Task: estimate the SevenNet-l3i5 (machine-learned potential) result for the (110) face of FeNi<sub>2</sub>Pt [Pmmm, no. 47] (6.3-Å-thick slab).
Answer: surface energy σ 2.0 J/m^2

Q: What does DFT (LDA) give for the (001) face of B1 CaO (4.8-Å-thick slab)?
A: The surface energy σ is 0.9 J/m^2.
Measurements on CaO (Fm-3m) find a mean surface energy of 1.31 J/m² (296 K, total surface energy, heat of solution).

Task: estimate the PET-MAD-S 1.6 (machine-learned potential) result for the (001) face of AsCuMg [P4/nmm, no. 129] (12.5-Å-thick slab).
Answer: surface energy σ 0.7 J/m^2

Task: estimate the PET-OMAD-S (machine-learned potential) result for the (100) face of AlSb [I-4m2, no. 119] (16.3-Å-thick slab).
Answer: surface energy σ 0.5 J/m^2

Task: estimate the PBEsol+D3 result for the (010) face of F<sub>4</sub>InLi [Pbcn, no. 60] (17.6-Å-thick slab) (remark: doubtful: it includes the strain energy of another functional's geometry).
Answer: surface energy σ 0.8 J/m^2

Q: What does PET-OMat-S (machine-learned potential) give for the (11-20) surface of HfTiSbP [P63mc] (9.3 Å film)?
A: The surface energy σ is 1.4 J/m^2.

Task: estimate the EAM (force field) result for the (110) surface of PtAgCu2 [Pmm2] (6.6 Å film).
Answer: surface energy σ 1.6 J/m^2

Task: estimate the DFT-r2SCAN result for the (110) face of tetragonal S<sub>2</sub>Si [I-42d, no. 122] (7.8-Å-thick slab).
Answer: surface energy σ 0.7 J/m^2

Q: What does DFT-PBEsol give for the (100) face of KLaO<sub>6</sub>Ti<sub>2</sub> [I-42m, no. 121] (8.2-Å-thick slab)?
A: The surface energy σ is 1.0 J/m^2.

Task: estimate the WC result for the (11-20) face of CSi<sub>3</sub> [R3m, no. 160] (5.0-Å-thick slab) (remark: doubtful: it includes the strain energy of another functional's geometry).
Answer: surface energy σ 1.2 J/m^2

Task: estimate the PBEsol+D3(BJ) result for the (010) face of Mg<sub>3</sub>O<sub>4</sub>Zn [C2/m, no. 12] (7.5-Å-thick slab) (remark: doubtful: it includes the strain energy of another functional's geometry).
Answer: surface energy σ 2.9 J/m^2

Task: estimate the PET-OMAD-S (machine-learned potential) result for the (001) surface of ZrSi2 [Fddd] (6.7 Å film).
Answer: surface energy σ 1.7 J/m^2